the reaction HCOOH* → HCO* + OH* on Mo(110) precovered with 1.7 C6H6 per nm² (1.75 nm² cell) was studied in optB88-vdW//rev-vdW-DF2 (remark: the same calculation in rev-vdW-DF2 missed its lab check on clean surfaces' barriers), where its intrinsic activation energy of the surface step, from the adsorbed reactant equals 0.12 eV and its reverse barrier height, Eb,rev, from products at infinite separation on the surface equals 1.51 eV.
Within r2SCAN+rVV10//rev-vdW-DF2, H2O2* → OOH* + H* on Rh(111) precovered with 3.0 CH2CHCH2/nm² (periodic surface cell of 1.01 square nanometres) (remark: the same calculation in rev-vdW-DF2 missed its lab check on clean surfaces' barriers; the slab's lower magnetic state isn't used; a reactant or product has no intact minimum) is found to have an intrinsic activation energy of the surface step, from the adsorbed reactant of 0.52 eV.
the reaction Ir(EtCp)(cod)* → Ir(cyclo[CCH2CH2CHCHCH2CH2CH])(EtCp)* + H* on Ir(111) precovered with 3.7 CO per nm² (1.61 nm² cell, cod: 1,5-cyclooctadiene) was studied in optB88-vdW//rev-vdW-DF2 (remark: the same calculation in rev-vdW-DF2 missed its lab check on clean surfaces' barriers), where its intrinsic activation energy of the surface step, from the adsorbed reactant equals 0.65 eV.
Within RPBE//rev-vdW-DF2, the reaction dmap* → CH3N(CH3)CH2C(CH3)O* + H* on Al/Ni-terminated NiAl(110) precovered with 2.4 dmap per nm² (1.64 nm² cell, dmap: 1-dimethylamino-2-propoxide) (remark: the layer rearranges into a higher form than its reference, and a lower one may exist; the layer has a lower arrangement that the search missed) is found to have an intrinsic activation energy of the surface step, from the adsorbed reactant of 1.29 eV.
the reaction Ru(CH2CHCHCH2)(PhEt)* → Ru(PhEt)* + CH2CHCHCH2* on Ru(0001) precovered with 1.3 PhEt per nm² (1.59 nm² cell, PhEt: ethylbenzene) was studied in optB88-vdW//rev-vdW-DF2 (remark: the same calculation in rev-vdW-DF2 missed its lab check on clean surfaces' barriers; an adsorbate's ring lies on the surface, and has nearly left its metal; the barrier may be far too high, as the path may not begin at the reactant's lowest pose; DFT didn't follow the whole path), where its intrinsic activation energy of the surface step, from the adsorbed reactant equals 0.50 eV.
the reaction SiI2N(C(CH3)(NCH(CH3)2))(CH(CH3)2)* → iPr-amd* + SiI2* on Ni/Si-terminated NiSi(010) (axes b < a < c) (iPr-amd: N,N'-diisopropylacetamidinate) was studied in r2SCAN+rVV10//rev-vdW-DF2 (remark: the same calculation in rev-vdW-DF2 missed its lab check), where its intrinsic activation energy of the surface step, from the adsorbed reactant equals 0.73 eV.
Within RPBE//rev-vdW-DF2, the reaction AlI* → Al* + I* on Al/Co-terminated CoAl(110) precovered with 6.6 O per nm² (periodic surface cell of 0.91 square nanometres) is found to have an intrinsic activation energy of the surface step, from the adsorbed reactant of 0.98 eV and a reverse barrier height, Eb,rev, from products at infinite separation on the surface of 0.31 eV.
Within optB88-vdW//rev-vdW-DF2, Cl transfer from adsorbed SiClI3 to the Mo/Si-terminated tetragonal MoSi2(110) surface to give SiI3* and Cl* (remark: the same calculation in rev-vdW-DF2 missed its lab check) is found to have an intrinsic activation energy of the surface step, from the adsorbed reactant of 0.52 eV and a TS energy vs. gas-phase reactant of -2.64 eV.
Within rev-vdW-DF2, the reaction Sc(acac)3* → Sc(CH3C(O)CHC(CH2)O)(acac)2* + H* on Al/Sc-terminated Al3Sc(111) precovered with 4.9 CH3 per nm² (2.03 nm² cell, acac: acetylacetonate) (remark: this method missed its lab check on clean surfaces' barriers) is found to have an intrinsic activation energy of the surface step, from the adsorbed reactant of 1.12 eV.
Within RPBE//rev-vdW-DF2, the reaction Zr(CH3)2(Cp)* → Zr(CH3)(Cp)* + CH3* on Al-terminated D023-ZrAl3(110) is found to have an intrinsic activation energy of the surface step, from the adsorbed reactant of 0.24 eV.
CH3C(CH)NC(CH2)NC(CH2)CH3* dissociating to CH3C(CH)NC(CH2)NC(CH2)CH2* + H* on Al/Cu-terminated η2-CuAl(001) (b < c < a) was studied in optB88-vdW//rev-vdW-DF2 (remark: the same calculation in rev-vdW-DF2 missed its lab check), where its intrinsic activation energy of the surface step, from the adsorbed reactant equals 1.05 eV.
the reaction CH3CNCH3* → CH3NCCH2* + H* on Al-terminated Ni2Al3(10-11) was studied in r2SCAN+rVV10//rev-vdW-DF2 (remark: the same calculation in rev-vdW-DF2 missed its lab check), where its intrinsic activation energy of the surface step, from the adsorbed reactant equals 1.17 eV.